Simulation summary

Pd3PtTa4 [No. 42] / LDA / density of states within about 0.2 eV of the Fermi level: 0.950 states/eV per atom
In3Se [No. 166] / HSE06 / density of states within about 0.2 eV of the Fermi level: 0.311 states/eV per atom / mean Fermi velocity: 10.16 10⁵ m/s / energy relative to the Imm2 structure: -28.37 meV/atom
As4Ca2Co3 [No. 99] / PBEsol+SOC / density of states within about 0.2 eV of the Fermi level: 0.491 states/eV per atom / largest spin moment on one atom: 0.498 μB / largest orbital moment on one atom, in size: 0.023 μB
Sr2Ti2O5 [P4/mmm] / PBEsol+U / density of states within about 0.2 eV of the Fermi level: 0.194 states/eV per atom